When OsPS (P2₁/c, no. 14) is calculated with r2SCAN, the me* (5° from a*) is 0.57 mₑ, the electron effective mass along b is 1.7 mₑ and the effective electron mass at 5° to the c direction is 2.6 mₑ. We ran r2SCAN+U on MnScIrO6 (P-31c) and found that its Mn 3d projected DOS at the Fermi level (states/eV per Mn atom) is 0.34, its Sc 3d projected DOS at the Fermi level (states/eV per Sc atom) is 0.069, its Ir 5d projected DOS at the Fermi level (states/eV per Ir atom) is 0.63 and its O 2p projected DOS at the Fermi level (states/eV per O atom) is 0.19. We ran r2SCAN on LaNiIn₃ (Pnma, no. 62) and found that its DOS(EF) is 0.45 per eV per atom. When YAlWO₆ (P3̄1c, no. 163) is calculated with r2SCAN, the G-modulus is 80.8 GPa, the tensile modulus is 209 GPa, the ν is 0.30, the mass density is 6.22 g cm⁻³, the B is 165 GPa and the A^U is 0.70. When DyPt₂Si (Pnma, no. 62) is calculated with r2SCAN, the G-modulus is 57.1 GPa, the tensile modulus is 153 GPa, the ν is 0.34, the mass density is 13.9 g cm⁻³, the B is 155 GPa and the A^U is 0.74. When SrAgScTe₂Se (Cmcm, no. 63) is calculated with r2SCAN+rVV10 shifted to the HSE06 gap, the refractive index at 589 nm for light polarized along a is 3.42, the refractive index nb at 589 nm is 3.41 and the refractive index along the c axis at 589 nm is 3.36. We ran r2SCAN shifted to the HSE06 gap on Li2CeBiS4 (P2/m) and found that its long-wavelength refractive index is 2.41, its optical permittivity ε_opt is 5.83, its 589 nm refractive index is 2.52, its long-wavelength refractive-index anisotropy is 0.111, its Δn at 589 nm is 0.134 and its direct-transition absorption onset at α = 1 × 10⁴ cm⁻¹ is 2.87 eV. When TiFeCoIn (F-43m) is calculated with r2SCAN, the d ln M/d ln V is 1.51 and the B is 132 GPa. When RbLiUSe₃ (Cmcm, no. 63) is calculated with r2SCAN+rVV10, the magnetic moment is 0.00 μB per atom. When Tl2HgPdF6 (Fm-3m) is calculated with r2SCAN, the minimum Pd–F interatomic distance is 2.14 angstrom, the minimum Hg–F interatomic distance is 2.27 angstrom and the minimum Tl–F interatomic distance is 3.12 angstrom. We ran r2SCAN shifted to the HSE06 gap on InOF (Pbcm) and found that its refractive index at 589 nm for light polarized along a is 1.81, its refractive index nb at 589 nm is 1.89 and its refractive index along the c axis at 589 nm is 1.84. When C₈H₁₄CaN₄O₈S₂ (P1̄, no. 2) is calculated with r2SCAN+rVV10, the per-atom electron population of the occupied H(1s) states is 0.4, the H 1s-band center vs. VBM (occupied states) is -7.46 eV, the per-atom electron population of the occupied S(3p) states is 4.4 and the S 3p-band center vs. VBM (occupied states) is -1.63 eV. We ran r2SCAN+U on MgNiCo3O8 (R-3m) and found that its electron effective mass mn* (density of states) is 11 mₑ, its effective DOS Nc (T = 300 K) is 9.1e+20 per cm³, its spacing of the two lowest conduction bands in the spin channel of the CBM is 0.20 eV, its opposite-spin CB edge relative to the overall CB minimum is 0.10 eV, its mh* is 1.9 mₑ and its DOS effective mass m*_DOS (holes) is 3.5 mₑ. We ran r2SCAN on WPt4Cu3 (I4/mmm) and found that its E_form is -0.20 eV atom⁻¹. When Ho4FeGa12 (Im-3m) is calculated with r2SCAN, the Vzz(Fe) is 0.00 ×10²¹ V/m². When BaIn2Sn2 (I4/mmm) is calculated with r2SCAN, the per-atom electron population of the occupied Sn(5s) states is 1.5, the centroid of the occupied Sn 5s PDOS (EF = 0) is -7.21 eV, the per-atom electron population of the occupied Sn(5p) states is 2.9 and the centroid of the occupied Sn 5p PDOS (EF = 0) is -2.90 eV.